DFT results

DFT (r2SCAN) run on HfMnSb2 in #164 finished: average interband dielectric loss factor ε″ over the 800–2500 nm band = 17
DFT (r2SCAN) run on Sc4RuIn3 in P4/mmm finished: average interband dielectric loss factor ε″ over the 800–2500 nm band = 29
DFT (r2SCAN) run on Ru5CuAl6 in #71 finished: average interband dielectric loss factor ε″ over the 800–2500 nm band = 30
r2SCAN+rVV10 run on InSb2Se in #8 finished: average interband dielectric loss factor ε″ over the 800–2500 nm band = 25
DFT (r2SCAN) run on LaNbPO in #129 finished: average interband dielectric loss factor ε″ over the 800–2500 nm band = 5.7
DFT (r2SCAN) run on La2Sc2Pt2O in #139 finished: average interband dielectric loss factor ε″ over the 800–2500 nm band = 29
DFT (r2SCAN) run on Sr3In4Al2 in C2/m finished: average interband dielectric loss factor ε″ over the 800–2500 nm band = 25
DFT (r2SCAN) run on Hf3MnIr2 in #65 finished: average interband dielectric loss factor ε″ over the 800–2500 nm band = 20
DFT (r2SCAN) run on YZn4Ga3 in P4/mmm finished: average interband dielectric loss factor ε″ over the 800–2500 nm band = 31
DFT (r2SCAN) run on TiCuSi2 in #139 finished: average interband dielectric loss factor ε″ over the 800–2500 nm band = 32
DFT (r2SCAN) run on ScMn2Ni9 in #123 finished: average interband dielectric loss factor ε″ over the 800–2500 nm band = 37
DFT (r2SCAN) run on La2MgRh3P4 in #115 finished: average interband dielectric loss factor ε″ over the 800–2500 nm band = 22
DFT (r2SCAN) run on Cu4AlS4 in I-42m finished: average interband dielectric loss factor ε″ over the 800–2500 nm band = 1.8
DFT (r2SCAN) run on La2MgCoSn in #123 finished: average interband dielectric loss factor ε″ over the 800–2500 nm band = 41
DFT (r2SCAN) run on Y2NiZnC in #123 finished: average interband dielectric loss factor ε″ over the 800–2500 nm band = 24
DFT (r2SCAN) run on SrNiCu in #187 finished: average interband dielectric loss factor ε″ over the 800–2500 nm band = 16